Simulation summary

Crystal  Symmetry  System  experimental value  Theory  Remark  Result
RhPt2  P-3m1  +2.25% biaxial strain in the (0001) plane, other dimensions held  -  GGA-PBE  without LO-TO splitting  ω_max(Γ) 180 1/cm
cubic BTO  #221  biaxial ε_∥ = -2%, (111) plane  unstrained BaTiO3 (Pm-3m): band gap = 3.41 eV (thermal gap from high-temperature equilibrium conductivity (above 600 C), conductivity minimum vs PO2)  GW (G0W0@PBE)  -  theoretical VBM–CBM gap 3.04 eV
zinc-blende AlAs  F-43m  +2.25% shear strain between [110] and [001]  unstrained AlAs (F-43m): band gap = 2.16 eV (298 K)  HSE06@PBE  -  theoretical VBM–CBM gap 1.99 eV
SnSi4C5  I-4m2  -  -  GGA-PBE  -  Θ_D (elastic) 880.1 K